[harmonic transition-state theory on rev-vdW-DF2] TaCl* → Ta* + Cl* on Al3Ta(110), Al termination, C precoverage 8.6 nm⁻², periodic surface cell of 1.4 square nanometres (remark: this method missed its lab check on clean surfaces' barriers; the surface itself rearranges; the layer has a lower arrangement that the search missed; the saddle has no imaginary mode on a rigid slab; may include a further rebuilding of the surface): log10 of the forward rate constant in s⁻¹ (200 °C) = 2.2, log10 of the forward rate constant in s⁻¹ (300 °C) = 4.0, log10 of the forward rate constant in s⁻¹ (400 °C) = 5.2
[harmonic transition-state theory on rev-vdW-DF2] the reaction Ir(MeCp)(cod)* → Ir(cyclo[C(CH2)CHCHCHCH])(cod)* + H* on Ir(111) precovered with 3.7 NH per nm², 1.61 nm² cell, cod: 1,5-cyclooctadiene (remark: this method missed its lab check on clean surfaces' barriers; the layer has a lower arrangement that the search missed; the search may have missed a lower arrangement of the layer; may be too fast, as any rise to the separated fragments isn't counted): log10 of the forward rate constant in s⁻¹ (200 °C) = 0.9, log10 of the forward rate constant in s⁻¹ (300 °C) = 2.9, log10 of the forward rate constant in s⁻¹ (400 °C) = 4.4
[harmonic transition-state theory on r2SCAN+rVV10//rev-vdW-DF2] reaction Ni(CH2CHCH2)(Cp)* → Ni(cyclo[CCHCHCHCH])(CH2CHCH2)* + H* on Al-terminated NiAl(100) (remark: the same calculation in rev-vdW-DF2 missed its lab check on barriers): log10 of the forward rate constant in s⁻¹ (200 °C) = -0.8, log10 of the forward rate constant in s⁻¹ (300 °C) = 1.7, log10 of the forward rate constant in s⁻¹ (400 °C) = 3.4, log10 of the reaction probability per collision from the gas (300 °C) = 0.0
[harmonic transition-state theory on r2SCAN+rVV10//rev-vdW-DF2] the reaction HCOOH* → HCOO* + H* on Rh(211) precovered with 1.7 (EtCp) per nm², 1.78 nm² cell (remark: the same calculation in rev-vdW-DF2 missed its lab check on clean surfaces' barriers; the slab's lower magnetic state isn't used): log10 of the forward rate constant in s⁻¹ (200 °C) = 12.0, log10 of the forward rate constant in s⁻¹ (300 °C) = 12.2, log10 of the forward rate constant in s⁻¹ (400 °C) = 12.3, log10 of the backward rate constant in s⁻¹ (300 °C, per site at unit coverages) = 2.8
[harmonic transition-state theory on optB88-vdW//rev-vdW-DF2] reaction MoCp(CO)2(NO)* + O* → Mo(cyclo[CCHCHCHCH])(CO)2(NO)* + OH* on Mo(110) precovered with 4.6 O per nm², periodic surface cell of 1.75 square nanometres (remark: the same calculation in rev-vdW-DF2 missed its lab check on clean surfaces' barriers; the barrier may be too high, as the path starts above the reactants' lowest state; may be too fast, as any rise to the separated fragments isn't counted): log10 of the forward rate constant in s⁻¹ (200 °C, per site at unit coverages) = -16.8, log10 of the forward rate constant in s⁻¹ (300 °C, per site at unit coverages) = -11.5, log10 of the forward rate constant in s⁻¹ (400 °C, per site at unit coverages) = -7.8
[harmonic transition-state theory on r2SCAN+rVV10//rev-vdW-DF2] hydrogenation of hfac* by H2O2* to hfacH* and OOH* on Cu(111), Hhfac: hexafluoroacetylacetone (enol), hfac: hexafluoroacetylacetonate (remark: the same calculation in rev-vdW-DF2 missed its lab check on barriers; a lower minimum lies just before the saddle): log10 of the forward rate constant in s⁻¹ (200 °C, per site at unit coverages) = 9.7, log10 of the forward rate constant in s⁻¹ (300 °C, per site at unit coverages) = 10.0, log10 of the forward rate constant in s⁻¹ (400 °C, per site at unit coverages) = 10.3
[harmonic transition-state theory on rev-vdW-DF2] CH3CH2CH3* → CH3CHCH3* + H* on W(110) (remark: this method missed its lab check on barriers): log10 of the forward rate constant in s⁻¹ (200 °C) = 7.3, log10 of the forward rate constant in s⁻¹ (300 °C) = 8.1, log10 of the forward rate constant in s⁻¹ (400 °C) = 8.8, log10 of the backward rate constant in s⁻¹ (300 °C, per site at unit coverages) = 4.5, log10 of the reaction probability per collision from the gas (300 °C) = -3.9
[harmonic transition-state theory on r2SCAN+rVV10//rev-vdW-DF2] reaction Ru(cymene)(tmm)* → Ru(CH2C(CH)CH2)(cymene)* + H* on Ru(0001) precovered with 3.8 NH per nm², 1.59 nm² cell, cymene: p-cymene, tmm: trimethylenemethane (remark: the same calculation in rev-vdW-DF2 missed its lab check on clean surfaces' barriers; may be too fast, as any rise to the separated fragments isn't counted): log10 of the forward rate constant in s⁻¹ (200 °C) = 7.7, log10 of the forward rate constant in s⁻¹ (300 °C) = 8.7, log10 of the forward rate constant in s⁻¹ (400 °C) = 9.5